Calculated properties

[LAK on r2SCAN geometries] amorphous InGaZnO_x (In/Ga/Zn molar ratio 1/2/1), H atom (of a hydroxyl; nearest O at 0.969 and 2.73 Å; its O has Ga at 1.88 Å (which has 4 O), Zn at 2.07 Å (4 O)) at interstitial H (charge -1; as a hydroxyl; nearest metals Ga at 2.4 Å, Zn at 2.6 Å, In at 3.0 Å, Ga at 3.1 Å and Ga at 3.5 Å) (remark: such values missed their lab check, which had only other elements; a learned potential made the glass; it may ionize in a larger cell; metals trap two of the electrons, and in HSE06 such forms are almost never as stable as charge +1): nuclear quadrupole coupling constant C_Q of ²H = 0.296 MHz, asymmetry parameter of the nuclear quadrupole interaction = 0.07
[r²SCAN] amorphous In-Ga-Zn oxide (In:Ga:Zn = 10:1:1), H atom (neighbours In at 1.87 Å (which has 5 O), In at 2.20 Å (5 O); nearest O at 2.52 and 2.65 Å) at interstitial H (charge -1; as H on metal; nearest metals In at 1.9 Å, In at 2.2 Å, Ga at 2.9 Å, Zn at 2.9 Å and In at 3.1 Å) (remark: such values missed their lab check, which had only other elements; a learned potential made the glass; usually not the lowest form at this charge): nuclear quadrupole coupling constant C_Q of ²H = 0.030 MHz, asymmetry parameter of the nuclear quadrupole interaction = 0.78
[r²SCAN] amorphous InGaZnO_x (In/Ga/Zn molar ratio 3/1/1), H atom (neighbours In at 1.81 Å (which has 4 O), In at 1.86 Å (4 O); nearest O at 2.15 and 2.73 Å) at interstitial H (charge -1; as H on metal; nearest metals In at 1.8 Å, In at 1.9 Å, In at 3.1 Å, In at 3.3 Å and Ga at 3.4 Å) (remark: such values missed their lab check, which had only other elements; a learned potential made the glass; usually not the lowest form at this charge): nuclear quadrupole coupling constant C_Q of ²H = 0.062 MHz, asymmetry parameter of the nuclear quadrupole interaction = 0.32
[r²SCAN] amorphous InGaZnO_x (In/Ga/Zn molar ratio 1/4/1), H atom (neighbours Ga at 1.80 Å (which has 4 O), In at 1.92 Å (4 O); nearest O at 2.46 and 2.50 Å) at interstitial H (charge -1; as H on metal; nearest metals Ga at 1.8 Å, In at 1.9 Å, Ga at 2.8 Å, Ga at 3.0 Å and Zn at 3.2 Å) (remark: such values missed their lab check, which had only other elements; a learned potential made the glass; usually not the lowest form at this charge; the sign means little, as η is near 1): nuclear quadrupole coupling constant C_Q of ²H = 0.033 MHz, asymmetry parameter of the nuclear quadrupole interaction = 0.92
[LAK on r2SCAN geometries] amorphous In-Ga oxide (In:Ga = 1:2), H atom (of a hydroxyl; nearest O at 0.987 and 1.59 Å; its O has Ga at 2.00 Å (which has 5 O), Ga at 2.14 Å (6 O), In at 2.32 Å (5 O)) at interstitial H (charge -1; as a hydroxyl; nearest metals Ga at 2.5 Å, Ga at 2.5 Å, Ga at 2.5 Å, Ga at 2.6 Å and In at 2.8 Å) (remark: such values missed their lab check, which had only other elements; a learned potential made the glass; metals trap two of the electrons, and in HSE06 such forms are almost never as stable as charge +1; includes a lasting rearrangement of the glass): nuclear quadrupole coupling constant C_Q of ²H = 0.214 MHz, asymmetry parameter of the nuclear quadrupole interaction = 0.03
[HSE06 on r2SCAN geometries] amorphous Ga2O3, H atom (of a hydroxyl; nearest O at 0.969 and 2.55 Å; its O has Ga at 1.87 Å (which has 4 O), Ga at 2.22 Å (5 O)) at interstitial H (charge +1; as a hydroxyl; nearest metals Ga at 2.4 Å, Ga at 2.7 Å, Ga at 3.1 Å, Ga at 3.3 Å and Ga at 3.3 Å) (remark: such values missed their lab check, which had only other elements; a learned potential made the glass): nuclear quadrupole coupling constant C_Q of ²H = 0.295 MHz, asymmetry parameter of the nuclear quadrupole interaction = 0.07
[LAK on r2SCAN geometries] amorphous In-Ga-Zn oxide (In:Ga:Zn = 1:3:6), H atom (neighbours Ga at 1.54 Å (which has 3 O), Zn at 2.20 Å (4 O); nearest O at 2.43 and 2.56 Å) at an O vacancy holding one H (charge -1; as H on metal; the missing O was bonded to 2 Ga and 1 Zn; nearest metals Ga at 1.7 Å, Zn at 1.9 Å, Ga at 2.5 Å, Zn at 3.2 Å and Ga at 3.3 Å) (remark: such values missed their lab check, which had only other elements; a learned potential made the glass; it may ionize in a larger cell; metals trap two of the electrons, and in HSE06 such forms are almost never as stable as charge +1): nuclear quadrupole coupling constant C_Q of ²H = 0.084 MHz, asymmetry parameter of the nuclear quadrupole interaction = 0.08
[r²SCAN] amorphous InZnO_x (In/Zn = 5/1), H atom (of a hydroxyl; nearest O at 1.009 and 1.53 Å; its O has Zn at 2.17 Å (which has 4 O), In at 2.20 Å (5 O), In at 2.34 Å (3 O)) at interstitial H (charge -1; as a hydroxyl; nearest metals Zn at 2.2 Å, In at 2.4 Å, In at 2.5 Å, In at 2.7 Å and In at 3.1 Å) (remark: such values missed their lab check, which had only other elements; a learned potential made the glass; the structure isn't a minimum in HSE06; it may ionize in a larger cell; metals trap two of the electrons, and in HSE06 such forms are almost never as stable as charge +1; includes a lasting rearrangement of the glass): nuclear quadrupole coupling constant C_Q of ²H = 0.170 MHz, asymmetry parameter of the nuclear quadrupole interaction = 0.02
[LAK on r2SCAN geometries] amorphous Ga-Zn oxide (Ga:Zn = 5:1), H atom (neighbours Ga at 1.63 Å (which has 4 O), Ga at 1.81 Å (4 O); nearest O at 2.31 and 2.47 Å) at an O vacancy with one H 2.1 Å away (charge -1; as H on metal; the missing O was bonded to 3 Ga; the metals nearest to the vacant site are Ga at 1.5 Å, Ga at 1.7 Å, Ga at 2.5 Å, Ga at 3.5 Å and Zn at 3.5 Å) (remark: such values missed their lab check, which had only other elements; a learned potential made the glass; metals trap two of the electrons): nuclear quadrupole coupling constant C_Q of ²H = 0.075 MHz, asymmetry parameter of the nuclear quadrupole interaction = 0.34
[LAK on r2SCAN geometries] amorphous InZnO_x (In/Zn = 1/2), H atom (neighbours Zn at 1.66 Å (which has 4 O), Zn at 1.67 Å (3 O); nearest O at 2.50 and 2.58 Å) at an O vacancy holding one H (charge +1; as H on metal; the missing O was bonded to 5 Zn; nearest metals Zn at 1.9 Å, Zn at 2.0 Å, Zn at 2.1 Å, Zn at 2.4 Å and Zn at 2.5 Å) (remark: such values missed their lab check, which had only other elements; a learned potential made the glass): nuclear quadrupole coupling constant C_Q of ²H = 0.064 MHz, asymmetry parameter of the nuclear quadrupole interaction = 0.41
[r²SCAN] amorphous InGaZnO_x (In/Ga/Zn molar ratio 5/1/3), H atom (of a hydroxyl; nearest O at 0.998 and 1.68 Å; its O has In at 2.18 Å (which has 5 O), In at 2.20 Å (6 O), Zn at 2.38 Å (5 O)) at interstitial H (charge +1; as a hydroxyl; nearest metals Zn at 2.4 Å, Ga at 2.4 Å, In at 2.4 Å, In at 2.5 Å and Zn at 2.6 Å) (remark: such values missed their lab check, which had only other elements; a learned potential made the glass): nuclear quadrupole coupling constant C_Q of ²H = 0.192 MHz, asymmetry parameter of the nuclear quadrupole interaction = 0.07
[HSE06 on r2SCAN geometries] amorphous InGaZnO_x (In/Ga/Zn molar ratio 2/1/1), H atom (neighbours In at 1.74 Å (which has 4 O); nearest O at 2.55 and 2.84 Å) at an O vacancy with one H 2.1 Å away (charge -1; as H on metal; the missing O was bonded to 2 In and 1 Ga; the metals nearest to the vacant site are Ga at 1.5 Å, In at 1.7 Å, In at 2.3 Å, Ga at 3.8 Å and In at 3.9 Å) (remark: such values missed their lab check, which had only other elements; a learned potential made the glass; metals trap two of the electrons, and in HSE06 such forms are almost never as stable as charge +1): nuclear quadrupole coupling constant C_Q of ²H = 0.057 MHz, asymmetry parameter of the nuclear quadrupole interaction = 0.10
[HSE06 on r2SCAN geometries] amorphous GaZnO_x (Ga/Zn = 1/2), H atom (neighbours Zn at 1.59 Å (which has 3 O), Zn at 1.68 Å (3 O); nearest O at 2.43 and 2.61 Å) at interstitial H (charge -1; as H on metal; nearest metals Zn at 1.6 Å, Zn at 1.7 Å, Ga at 2.5 Å, Zn at 2.9 Å and Zn at 2.9 Å) (remark: such values missed their lab check, which had only other elements; a learned potential made the glass; usually not the lowest form at this charge; includes a lasting rearrangement of the glass): nuclear quadrupole coupling constant C_Q of ²H = 0.081 MHz, asymmetry parameter of the nuclear quadrupole interaction = 0.34
[HSE06 on r2SCAN geometries] amorphous InZnO_x (In/Zn = 2/1), H atom (neighbours In at 1.87 Å (which has 4 O), In at 2.03 Å (5 O); nearest O at 2.34 and 2.46 Å) at interstitial H (charge -1; as H on metal; nearest metals In at 1.9 Å, In at 2.0 Å, Zn at 2.5 Å, Zn at 2.8 Å and In at 3.0 Å) (remark: such values missed their lab check, which had only other elements; a learned potential made the glass; usually not the lowest form at this charge): nuclear quadrupole coupling constant C_Q of ²H = 0.036 MHz, asymmetry parameter of the nuclear quadrupole interaction = 0.67
[LAK on r2SCAN geometries] amorphous InGaZnO_x (In/Ga/Zn molar ratio 2/1/2), H atom (of a hydroxyl; nearest O at 0.993 and 1.68 Å; its O has Zn at 2.06 Å (which has 4 O), In at 2.17 Å (6 O), In at 2.36 Å (4 O)) at interstitial H (charge -1; as a hydroxyl; nearest metals In at 2.6 Å, Zn at 2.6 Å, Zn at 2.6 Å, In at 2.7 Å and In at 2.8 Å) (remark: such values missed their lab check, which had only other elements; a learned potential made the glass; it may ionize in a larger cell; metals trap two of the electrons, and in HSE06 such forms are almost never as stable as charge +1): nuclear quadrupole coupling constant C_Q of ²H = 0.207 MHz, asymmetry parameter of the nuclear quadrupole interaction = 0.02
[LAK on r2SCAN geometries] amorphous In-Ga-Zn oxide (In:Ga:Zn = 2:3:1), H atom (neighbours In at 1.78 Å (which has 4 O); nearest O at 2.49 and 2.62 Å) at an O vacancy holding one H (charge -1; as H on metal; the missing O was bonded to 2 In and 1 Ga; nearest metals In at 1.6 Å, Ga at 2.4 Å, In at 2.4 Å, Ga at 2.8 Å and Zn at 3.1 Å) (remark: such values missed their lab check, which had only other elements; a learned potential made the glass; metals trap two of the electrons, and in HSE06 such forms are almost never as stable as charge +1): nuclear quadrupole coupling constant C_Q of ²H = 0.045 MHz, asymmetry parameter of the nuclear quadrupole interaction = 0.31